{"formula": "TiVMoSnS8", "sg": "P2/m", "xc": "r2SCAN+D3(BJ)", "remark": "doubtful: the cell and its end members may not have kept one structure", "mixing enthalpy with respect to P2/m TiV2SnS8 and P2/m TiMo2SnS8 [meV per atom]": 2.872}